Simulation summary

We ran r2SCAN on HSE06 geometries on the complex formed by a titanium dopant on an aluminum site and a sulfur dopant on a nitrogen site in w-AlN (charge +1, spin 1/2, about Cs symmetry, nucleus: Al with 4 N at 1.86 to 1.94 Å, 2.76 Å from the atom with the most spin, mean of 2 alike) (remark: the sign means little, as η is near 1) and found that its quadrupole coupling eQVzz/h of ²⁷Al is -4.55 MHz.
We ran r2SCAN on HSE06 geometries on the complex formed by a zirconium dopant on an aluminum site and a zirconium dopant on an aluminum site in alpha-Al2O3 in R-3c, #167 (charge -1, spin 1/2, about Ci symmetry, nucleus: Al with 6 O at 1.85 to 2.00 Å, 3.55 Å from the atom with the most spin, mean of 2 alike) and found that its quadrupole coupling eQVzz/h of ²⁷Al is -4.26 MHz and its net spin on the atom (in its Voronoi cell) is 0.001 electrons.